r2SCAN predicts that hexagonal K1 P1 Si1 (#186) has a density of 2.27 g/cm^3, a decomposition energy (negative if stable) of 189 meV/atom and a cohesive energy of 3.29 eV per atom. r2SCAN+rVV10 predicts that monoclinic Ca1 Hg1 Mn1 P2 (#11) has a density of 5.74 g/cm^3 and a cohesive energy of 3.42 eV per atom. PBEsol predicts that orthorhombic Li3NbO4 (lithium orthoniobate) (#31) has a density of 3.32 g/cm^3. Experimentally, AuI (P42/ncm) has a density of 8.25 g/cm³ (293 K, pycnometry) and a cohesive energy of 501 kJ/mol (heats of formation). r2SCAN+rVV10 predicts that tetragonal AuI (gold monoiodide) (#138) has a density of 8.43 g/cm^3, a decomposition energy (negative if stable) of 4 meV/atom and a cohesive energy of 2.66 eV per atom. r2SCAN gives orthorhombic Y(CO3)(OH) (#43) a density of 3.80 g/cm^3, a decomposition energy (negative if stable) of 45 meV/atom and a cohesive energy of 5.93 eV per atom. r2SCAN gives cubic Be15 Hf6 Ni8 (#225) a density of 8.54 g/cm^3, a decomposition energy (negative if stable) of -11 meV/atom, a cohesive energy of 4.99 eV per atom and an electronic density of states at the Fermi level N(EF) of 0.54 per eV per atom. r2SCAN predicts that cubic Ga1 Ge1 Ni1 (#216) has a density of 7.51 g/cm^3, a decomposition energy (negative if stable) of 30 meV/atom, a cohesive energy of 4.06 eV per atom and an electronic density of states at the Fermi level N(EF) of 0.33 per eV per atom. r2SCAN+rVV10 gives monoclinic Cl3 Lu1 Y1 (#12) a density of 4.96 g/cm^3, a decomposition energy (negative if stable) of -2 meV/atom and a cohesive energy of 4.75 eV per atom. r2SCAN predicts that Hf3TaAg2 (P4mm) has a density of 13.12 g/cm^3, a decomposition energy (negative if stable) of 136 meV/atom, a cohesive energy of 5.42 eV per atom and an electronic density of states at the Fermi level N(EF) of 0.78 per eV per atom. r2SCAN gives orthorhombic B2 C2 Yb1 (#60) a density of 6.63 g/cm^3, a decomposition energy (negative if stable) of 108 meV/atom and a cohesive energy of 6.33 eV per atom. r2SCAN predicts that hexagonal Ba1 Ce1 N2 (#194) has a density of 6.88 g/cm^3, a decomposition energy (negative if stable) of -102 meV/atom and a cohesive energy of 5.17 eV per atom. r2SCAN+rVV10 predicts that cubic Ac1 Sb1 (#225) has a density of 7.46 g/cm^3, a decomposition energy (negative if stable) of -331 meV/atom, a cohesive energy of 4.82 eV per atom and an electronic density of states at the Fermi level N(EF) of 0.02 per eV per atom. Experiment gives Ti3InN (Pm-3m) a density of 6.15 g/cm³ (cubic, X-ray density). r2SCAN predicts that Ti3InN (Pm-3m) has a density of 6.13 g/cm^3, a cohesive energy of 5.22 eV per atom and an electronic density of states at the Fermi level N(EF) of 0.426 per eV per atom. LDA predicts that Zr2MoRu (Fm-3m) has a density of 9.29 g/cm^3 and an electronic density of states at the Fermi level N(EF) of 0.95 per eV per atom. r2SCAN gives trigonal Ag1 Li3 Pt2 (#164) a density of 10.01 g/cm^3, a cohesive energy of 3.61 eV per atom and an electronic density of states at the Fermi level N(EF) of 0.285 per eV per atom. PBEsol predicts that monoclinic Ca3 Cu2 Na1 O6 (#8) has a density of 4.20 g/cm^3 and an electronic density of states at the Fermi level N(EF) of 0.10 per eV per atom.